DFT results

transition-state theory on rev-vdW-DF2//r2SCAN+rVV10 gives the reaction [C4H9S]* + Mo(CO)6 → [C4H9S]Mo(CO)5* + CO at a full inhibitor layer of butanethiol (bound by BuSH → C4H9S* + ½ H2; 5.6 per nm²) on bare (100) face of TiN (1.78 nm² surface unit cell, gas-phase pressure of 10 Pa) (remark: not checked against measurements; from a constrained structure, not a true saddle; the reference layer relaxed to a lower form; with estimated vibrations) a log10 of the reaction probability per collision (250 °C) of -56.1. transition-state theory on ωB97M-V//r2SCAN+rVV10 predicts that the reaction O-H* + Hf(NEtMe)4 → O-Hf(NEtMe)3* + HNEtMe (Hf(NEtMe)4 = tetrakis(ethylmethylamido)hafnium) at a full inhibitor layer of bis(dimethylamino)dimethylsilane (bound by SiMe2(NMe2)2 + H* → SiC4H12N* + C2H7N; 1.7 per nm²) on a-HfO2 slab with 6.7 surface OH per nm² (1.19 nm² surface unit cell, gas-phase pressure of 10 Pa) (remark: not checked against measurements; a surface atom is drawn up, over an unknown barrier; one patch of a glass that a learned potential made; with estimated vibrations) has a log10 of the rate constant of desorption of the gaseous product in s⁻¹ (250 °C) of 12.3. transition-state theory on r2SCAN+rVV10 predicts that the reaction HfI4 → HfI3* + I* at a full inhibitor layer of pyridine (bound by pyridine → C5H4N* + ½ H2; 4.7 per nm²), less one molecule per cell, on bare W(110) surface (1.48 nm² surface unit cell, gas-phase pressure of 10 Pa) (remark: not checked against measurements; from a constrained structure, not a true saddle; the inhibitors move aside, over an unknown barrier; the rate leaves out the wait in a deeper state, so may be far too fast; the top may be a constrained point on the way into the layer; with estimated vibrations) has a Arrhenius activation energy of the reaction from the adsorbed state (250 °C) of 0.30 eV and a log10 of the prefactor of the reaction from the adsorbed state in s⁻¹ (250 °C) of 13.1. transition-state theory on HSE06-D3(BJ)//r2SCAN+rVV10 predicts that the reaction O-H* + Cu(hfac)2 → O-Cu(hfac)* + Hhfac (Cu(hfac)2 = bis(hexafluoroacetylacetonato)copper) at a full inhibitor layer of (dimethylamino)trimethylsilane (bound by SiMe3(NMe2) + H* → SiC3H9* + C2H7N; 2.8 per nm²) on amorphous SiO2 with 4.1 OH per nm² (1.45 nm² cell, gas at 10 Pa) (remark: not checked against measurements; one patch of a glass that a learned potential made; the slab has a lower form; with estimated vibrations) has a log10 of the reverse rate constant in s⁻¹ (250 °C) of 11.4 and a log10 of the reaction probability per collision (250 °C) of -22.4. r2SCAN+rVV10 predicts that the reaction [C2H4S2]H* + Ru(EtCp)2 → [C2H4S2]Ru(EtCp)* + EtCpH (Ru(EtCp)2 = bis(ethylcyclopentadienyl)ruthenium) at a full inhibitor layer of 1,2-ethanedithiol (bound by ethanedithiol → C2H5S2* + ½ H2; 6.1 per nm²), less one molecule per cell, on bare Cu(111) (1.48 nm² cell) (remark: an unconfirmed saddle; the reference layer relaxed to a lower form) has a Bader charge of the reacting S atom at the transition state of 0.03 e, a Bader charge of the reacting H atom at the transition state of -0.03 e, a Bader charge of the reacting Ru atom at the transition state of 0.69 e and a Bader charge of the reacting C atom at the transition state of -0.06 e. transition-state theory on rev-vdW-DF2//r2SCAN+rVV10 predicts that the reaction Ru(tmm)(CO)3 → C7H5O3Ru* + H* (by C-H scission; Ru(tmm)(CO)3 = tricarbonyl(trimethylenemethane)ruthenium) at a full inhibitor layer of CF3C2H4SH (bound by CF3C2H4SH → C3H4SF3* + ½ H2; 5.7 per nm²) on bare Ru(0001) surface (1.57 nm² surface unit cell, gas-phase pressure of 10 Pa) (remark: not checked against measurements; a surface atom is drawn up, over an unknown barrier; from a constrained structure, not a true saddle; with estimated vibrations) has a log10 of the rate constant of the reaction from the adsorbed state in s⁻¹ (250 °C) of -60.4.